Simulation summary

Sc$_{3}$ZrN$_{4}$ (space group Pm$\bar{3}$m) by LDA (VWN) → density of states within about 0.2 eV of the Fermi level 0.146 states/eV per atom
PdPt$_{2}$Ta (space group Pmmn), (001) plane strained biaxially by +0.8% by MS-B86bl → density of states within about 0.2 eV of the Fermi level 0.450 states/eV per atom
Nb$_{2}$TiSi$_{2}$ (space group P4/mbm), (001) plane strained biaxially by -0.75% by DFT-PBEsol → density of states within about 0.2 eV of the Fermi level 0.280 states/eV per atom, energy relative to the unstrained cell 2.043 meV/atom, mean in-plane stress, positive in tension -2.938 GPa
PbCdAu$_{2}$S$_{3}$Te (space group Cm), constrained to the Ag$_{2}$CdPbS$_{3}$Te lattice by DFT-r2SCAN (remark: doubtful: a control may not isolate what it is meant to, or may not be quite as described) → density of states within about 0.2 eV of the Fermi level 0.374 states/eV per atom, shear modulus (Hill average) 3.77 GPa, Young's modulus (Hill average) 10.89 GPa
Sc2FeVO6 (space group R3), -2.4% biaxial strain in the (0001) plane by vdW-DF-C09 → density of states within about 0.2 eV of the Fermi level 0.973 states/eV per atom, spin polarisation near the Fermi level -2.86 %, largest spin moment on one atom 3.414 μB
Zr2SiC (space group P63/mmc) by AM05 → density of states within about 0.2 eV of the Fermi level 0.357 states/eV per atom
Sc5Co4In (space group P4/mmm) by vdW-DF-cx (remark: doubtful) → density of states within about 0.2 eV of the Fermi level 0.508 states/eV per atom, spin polarisation near the Fermi level 26.31 %
Ba2PVN4 (space group P4mm) by SCAN → density of states within about 0.2 eV of the Fermi level 0.185 states/eV per atom, spin polarisation near the Fermi level 39.36 %, largest spin moment on one atom 1.030 μB
CoFe$_{6}$Mn (space group P4/mmm) by DFT-PBEsol → density of states within about 0.2 eV of the Fermi level 1.010 states/eV per atom, spin polarisation near the Fermi level 33.25 %, largest spin moment on one atom 2.266 μB
Ge3Si4C3 (space group Cm), at 8 GPa by MN15-L (remark: doubtful: the cell's symmetry or starting geometry may have kept it from a lower structure) → density of states within about 0.2 eV of the Fermi level 0.131 states/eV per atom
La$_{4}$PSbAs$_{2}$ (space group Cmmm), (001) biaxial strain, ε$_{∥}$ = -2.25%, ε$_{⊥}$ = 0 by DFT-PBEsol → density of states within about 0.2 eV of the Fermi level 0.141 states/eV per atom, energy relative to the unstrained cell 16.07 meV/atom, mean in-plane stress, positive in tension -4.062 GPa
Y$_{4}$SiSe$_{3}$ (space group I4/mmm) by DFT (LDA) → density of states within about 0.2 eV of the Fermi level 0.340 states/eV per atom
GaInAs$_{2}$ (space group R$\bar{3}$m), (11$\bar{2}$0) plane strained biaxially by +0.75% by DFT-r2SCAN → density of states within about 0.2 eV of the Fermi level 0.536 states/eV per atom, mean Fermi velocity 7.533 10⁵ m/s, energy relative to the unstrained cell 0.744 meV/atom, mean in-plane stress, positive in tension 0.853 GPa
Ni$_{2}$CeMgP$_{2}$ (space group P$\bar{3}$m1) by r2SCAN+rVV10 → density of states within about 0.2 eV of the Fermi level 0.463 states/eV per atom
FeRh$_{4}$La$_{2}$As$_{3}$ (space group P$\bar{4}$m2) by DFT-PBEsol → density of states within about 0.2 eV of the Fermi level 0.576 states/eV per atom
vanadium monoxide (space group P4/nmm) by DFT-PBEsol → density of states within about 0.2 eV of the Fermi level 0.763 states/eV per atom, mean Fermi velocity 3.379 10⁵ m/s
Ni3Sn-type InTi$_{3}$ by DFT-PBEsol → density of states within about 0.2 eV of the Fermi level 0.993 states/eV per atom
MoV$_{2}$CrO$_{6}$ (space group R3), (0001) plane strained biaxially by -2.4% by DFT-r2SCAN (remark: doubtful) → density of states within about 0.2 eV of the Fermi level 0.629 states/eV per atom, spin polarisation near the Fermi level -12.42 %, largest spin moment on one atom 2.562 μB
PbHgDy (space group F$\bar{4}$3m) by DFT-r2SCAN → density of states within about 0.2 eV of the Fermi level 2.841 states/eV per atom, mean Fermi velocity 1.023 10⁵ m/s, spin polarisation near the Fermi level -83.39 %, largest spin moment on one atom 4.444 μB
LuY$_{4}$Sb$_{5}$ (space group I4/m) by mBEEF → density of states within about 0.2 eV of the Fermi level 0.117 states/eV per atom
AgSn (space group Cmcm) by optPBE-vdW → density of states within about 0.2 eV of the Fermi level 0.393 states/eV per atom, mean Fermi velocity 9.671 10⁵ m/s
Ag$_{2}$Au$_{5}$Mg (space group I4/mmm), (100) plane strained biaxially by +1.5% by DFT-PBEsol → density of states within about 0.2 eV of the Fermi level 0.275 states/eV per atom, energy relative to the unstrained cell 2.333 meV/atom, mean in-plane stress, positive in tension 1.593 GPa
MnTiTe$_{4}$ (space group C2/m), 8 GPa by rev-vdW-DF2 → density of states within about 0.2 eV of the Fermi level 0.582 states/eV per atom, spin polarisation near the Fermi level -26.00 %, largest spin moment on one atom 2.397 μB
CuSiP2 (space group I-42d) by AM05 → density of states within about 0.2 eV of the Fermi level 0.547 states/eV per atom
Sn$_{2}$In$_{6}$Ba (space group P4/mmm) by DFT (LDA) (remark: doubtful) → density of states within about 0.2 eV of the Fermi level 0.617 states/eV per atom
CuO$_{2}$F (space group C222$_{1}$), (001) plane strained biaxially by -3% by r2SCAN+rVV10 → density of states within about 0.2 eV of the Fermi level 0.173 states/eV per atom
Sr4In5La (space group P4/mmm) by SOGGA → density of states within about 0.2 eV of the Fermi level 0.589 states/eV per atom
Sr2NiAuAl4 (space group Amm2), -1% biaxial strain in the (001) plane by DFT-r2SCAN → density of states within about 0.2 eV of the Fermi level 0.438 states/eV per atom, mean in-plane stress, positive in tension -1.533 GPa
1T-niobium ditelluride, uniaxial strain ∥ [11$\bar{2}$0]: -0.8% by PBEsol+D3(BJ)-ATM → density of states within about 0.2 eV of the Fermi level 0.618 states/eV per atom, mean Fermi velocity 4.910 10⁵ m/s, energy relative to the unstrained cell 0.467 meV/atom, uniaxial stress, positive in tension -0.877 GPa
Al$_{2}$Co$_{3}$Fe (space group P4/mmm), uniaxial strain ∥ [001]: -0.5% by WC → density of states within about 0.2 eV of the Fermi level 0.385 states/eV per atom, largest spin moment on one atom 2.774 μB, magnetocrystalline anisotropy (positive for an easy axis) 0.029 meV/atom, magnetocrystalline anisotropy per volume (positive for an easy axis) 0.405 MJ/m³, orbital moment of the most magnetic element 0.065 μB, energy relative to the unstrained cell 0.211 meV/atom
MnFePtNi5 (space group Amm2), on the lattice of MnFeCoNi5 by DFT-HSE06 → density of states within about 0.2 eV of the Fermi level 0.151 states/eV per atom, spin polarisation near the Fermi level 26.58 %, largest spin moment on one atom 3.947 μB
Ag$_{2}$Pd$_{3}$ (space group P4/mmm), (001) plane strained biaxially by +2% by MVS (remark: doubtful) → density of states within about 0.2 eV of the Fermi level 0.800 states/eV per atom